Computed values

crystal	space group	theory	result
Sn3ZrO8	P21212	GGA-PBEsol	shear modulus 75 GPa; Young's modulus 197 GPa
Sn3ZnAg7GdTe4Se8	P1	r2SCAN+rVV10	density 6.12 g/cm³; energy above competing phases 98 meV/atom; cohesive energy 3.32 eV/atom
MgAl6SiAs8	Pmn21	r²SCAN	formation energy -0.56 eV/atom
Ru2TaTi	Fm-3m	r²SCAN	volume 15.1 Å³/atom